We ran PET-OMat-S (machine-learned potential) on ordered Na0.5Li0.5Cl (space group Amm2) (remark: doubtful: the cell and its end members may not have kept one structure) and found that its LiCl–NaCl mixing energy (P63/mmc endmembers as reference) is 44.50 meV atom⁻¹.